{"formula": "monoclinic hafnium dioxide", "case": "B interstitial, total magnetic moment 0 μB for q = -1 and 1 μB for q = -2", "xc": "DD-r²SCAN", "remark": "a lower electronic state was found; one charge is never the lowest (negative U); the host also self-traps holes; such values missed their lab check", "photoluminescence linewidth at 0 K for recombination of a valence-band hole with the defect in charge state -2 [eV]": 0.57}
{"formula": "model native oxide of Cu: Cu2O(100), bridging OH coverage 5.6 per nm²", "case": "H2 adsorbed on a full inhibitor layer of 3-hexyne (bound by hexyne + H* → C6H11*; 2.8 per nm²), 1.43 nm² supercell, gas pressure 10 Pa", "xc": "transition-state theory on r²SCAN+rVV10", "remark": "this method missed its lab check on layers' densities and losses", "base-10 logarithm of the equilibrium fractional coverage of the intact adsorbate at 250 °C, without reactions": -8.1}
{"formula": "gas-phase dissociative ionization e⁻ + GeMe(OMe) → Ge(OMe) + CH3⁺ + 2 e⁻", "xc": "ωB97M-V//ωB97X-D3(BJ)", "remark": "not checked against measurements", "reaction threshold energy from thermochemistry at 0 K [eV]": 12.54}
{"formula": "ZrCd", "sg": "P4/nmm", "case": "relaxed using the r2SCAN functional", "xc": "r²SCAN with spin–orbit coupling", "ρ₀λ product along a (constant mean free path approximation) [×10⁻¹⁶ Ω m²]": 11.2, "ρ₀λ product along c (constant mean free path approximation) [×10⁻¹⁶ Ω m²]": 22.0, "ratio λ/⟨σ⟩ of mean free path to direction-averaged conductivity (constant λ) [×10⁻¹⁶ Ω m²]": 13.4}
{"formula": "dissociative electron attachment to gas-phase MnF3 yielding MnF2⁻ + F", "xc": "CCSD(T)//ωB97X-D3(BJ)", "remark": "not checked against measurements; spin-contaminated", "reaction threshold energy from thermochemistry at 0 K [eV]": 2.06}
{"formula": "gaseous IrClBr3", "case": "name: tribromochloroiridium", "xc": "PBE0-D3(BJ)//ωB97X-D3(BJ)", "remark": "not checked against measurements", "vertical electron detachment energy of the anion [eV]": 4.42}
{"formula": "intermediate species in the formation of WH(O)(BH2O)Cl2 from WO2Cl2 and BH3 by gas-phase addition", "case": "singlet state, after bond formation but before bond cleavage", "xc": "PW6B95-D3(BJ)//ωB97X-D3(BJ)", "remark": "not checked against measurements", "enthalpy at 298 K with respect to the infinitely separated reactants [kJ/mol]": -101.0}
{"formula": "reaction Al(CH3)2Cl(g) + SiHCl3(g) → Al(SiCl3)(CH3)2(g) + HCl(g)", "xc": "PBE0-D3(BJ)//ωB97X-D3(BJ)", "remark": "not checked against measurements; the saddle lies below the separated products", "ΔH‡(298 K) relative to separated reactants on the singlet surface [kJ/mol]": 130.1}
{"formula": "rearranged form of amorphous SiO2 with F", "case": "one impact of a neutral 50 eV Ar atom, incident along the normal, aimed at a point 0.1 Å from the middle of the widest gap between the top atoms, on a line that passes 1.84 Å from F 0.5 Å below the top and 1.56 Å from O 1.2 Å below the top, slab at 0 K, at the moment of the greatest force on the projectile", "xc": "r²SCAN", "remark": "not checked against measurements; one trajectory, not a mean; a learned potential made the glass", "potential energy change ΔE_pot from the resting slab and far-off projectile [eV]": 20.74}
{"formula": "SiO2-covered Si(001) (model #3)", "case": "O atom (bonded to 2 Si at 1.62 to 1.65 Å with an angle of 132°; 3.1 Å from the defect's centre; 1.5 Å into the amorphous SiO2 from the interface) at a Si dangling bond (backed by three Si, a centre of the Pb family) (charge 0; spin moment 1 μB; 0.9 Å into the Si from the interface) in a stack", "xc": "HSE", "remark": "one small model of the interface", "ground-state IAO charge of O [e]": -0.91}
{"formula": "bare TiN(100)", "case": "reaction RuCp2 → Ru(C5H5)* + C5H5* (RuCp2 = bis(cyclopentadienyl)ruthenium), 1.16 nm² cell, gas at 10 Pa", "xc": "transition-state theory on r²SCAN+rVV10", "remark": "this method missed its lab check on sticking probabilities; a structure isn't fully relaxed; with estimated vibrations", "base-10 logarithm of the Arrhenius A factor for reaction from the adsorbed precursor state in s⁻¹ at 250 °C": 12.4, "log10(k/s⁻¹) from the adsorbed state at 250 °C": -8.3}
{"formula": "adsorbed SiHI3 on Co/Si-terminated CoSi(100)", "xc": "detailed balance with unit sticking on rev-vdW-DF2", "remark": "this method missed its lab check on binding energies; an adsorbate has partly split; some starts fell apart, so it may be short-lived", "log10 k_des (s⁻¹) at 200 °C": -12.2, "log10 k_des (s⁻¹) at 300 °C": -7.1, "log10 k_des (s⁻¹) at 400 °C": -3.5}
{"formula": "gas-phase reaction B(NEt2)3 → B(NEt2)2 + NEt2", "xc": "r²SCAN-D4//PBE0-D3(BJ)", "remark": "not checked against measurements", "reaction enthalpy for bond cleavage at 298 K [kJ/mol]": 409.5}
{"formula": "amorphous In2O3", "case": "O atom (bonded to 4 In at 2.12 to 2.34 Å), defect-free, quenched sample 3", "xc": "r²SCAN", "remark": "such values missed their lab check; a learned potential made the glass", "C_Q(¹⁷O) [MHz]": 2.28, "quadrupole asymmetry parameter η": 0.56}
{"formula": "amorphous multicomponent oxide with In, Ga and Zn cations in a mole ratio of 2:1:2", "case": "Zn atom (neighbours O at 1.94, 1.95 and 1.96 Å; H at 1.69 Å; nearest metal In at 2.90 Å; 1.69 Å from the defect) at an O vacancy holding one H (charge +1; as H on metal; the missing O was bonded to 3 In and 1 Zn; nearest metals Zn at 1.8 Å, In at 2.2 Å, In at 2.4 Å, In at 2.6 Å and In at 3.2 Å)", "xc": "r²SCAN", "remark": "such values missed their lab check; a learned potential made the glass; the sign means little, as η is near 1", "⁶⁷Zn quadrupolar coupling constant C_Q [MHz]": 16.3, "quadrupole asymmetry parameter η": 0.92}
{"formula": "amorphous InGaZnO4 surface with an OH density of 6.9 nm⁻²", "case": "reaction O-H* + HfCl4 → O-HfCl3* + HCl (first ligand exchange), in-plane supercell area 1.16 nm²", "xc": "r²SCAN+rVV10", "remark": "one patch of a glass that a learned potential made", "TS distance between the H and Cl atoms that become bonded [Å]": 1.47, "TS distance between the Hf and O atoms that become bonded [Å]": 1.96, "TS bond length of the O–H bond that is cleaved [Å]": 1.30, "TS bond length of the Hf–Cl bond that is cleaved [Å]": 3.47, "lower bound on the magnitude of the imaginary frequency at the transition state [1/cm]": 214}